With HSE06 hybrid DFT, we obtain for Fe2Si in P-3m1 (+1% biaxial strain in the (0001) plane) a net magnetization of 1.5 μB per atom.

Calculations on TiVPb$_{2}$S$_{8}$ in P$\bar{3}$m1 with rVV10 yield a net magnetization of 0.1 μB per atom.

With HSE06 hybrid DFT, we obtain for MnTcF$_{6}$ in Fm$\bar{3}$m (ferromagnetic (001) planes stacked antiferromagnetically) a net magnetization of 0.0 μB per atom.

With r2SCAN meta-GGA, we obtain for ZrRuCo$_{4}$ in F$\bar{4}$3m (biaxially strained by -2% in the (001) plane) a net magnetization of 1.2 μB per atom.

With DFT (PBEsol), we obtain for CrRh2Se4 in C2/m (spins 120° spiral) a net magnetization of 0.0 μB per atom.

Calculations on VFe$_{3}$ in Pm$\bar{3}$m with r2SCAN+SOC (remark: doubtful) yield a net magnetization of 1.2 μB per atom.

Calculations on GdI$_{3}$O$_{9}$ in P2$_{1}$/c with TASK yield a net magnetization of 0.5 μB per atom.

With DFT (PBEsol), we obtain for vanadium monosulfide in Fm$\bar{3}$m (remark: not the ground state) a net magnetization of 0.8 μB per atom.

Calculations on RuCo7 in Pmmm with DFT (PBEsol) yield a net magnetization of 1.4 μB per atom.

With DFT (PBEsol), we obtain for WCrNi6 in Pmm2 a net magnetization of 0.0 μB per atom.

Calculations on MgMnMo$_{2}$O$_{8}$ in P2 (biaxially strained by +1% in the (010) plane) with DFT (PBEsol) yield a net magnetization of 0.4 μB per atom.

Calculations on RbCeS$_{2}$ in R$\bar{3}$m ([11$\bar{2}$0], [0001] shear strain component = +6.75%) with B3PW91 yield a net magnetization of 0.2 μB per atom.

Calculations on Co4AgRu5 in P4/mmm (+2% uniaxial strain along [100], other dimensions held) with HSE06 hybrid DFT (remark: doubtful) yield a net magnetization of 1.7 μB per atom.

Calculations on Pb$_{2}$Mn$_{2}$STe$_{3}$ in C2/m with r2SCAN meta-GGA (remark: not the ground state) yield a net magnetization of 1.2 μB per atom.

With v2-sregTM, we obtain for RuGaO$_{3}$ in R$\bar{3}$ a net magnetization of 0.2 μB per atom.

Experiment gives FeRh2Ge (L21 type, tetragonally distorted, I4/mmm) a saturation moment per atom of 0.547 μB (77 K, in 3 kOe field, may be unsaturated). With DFT (PBEsol), we obtain for FeRh$_{2}$Ge in I4/mmm (120° spin spiral) a net magnetization of 0.0 μB per atom.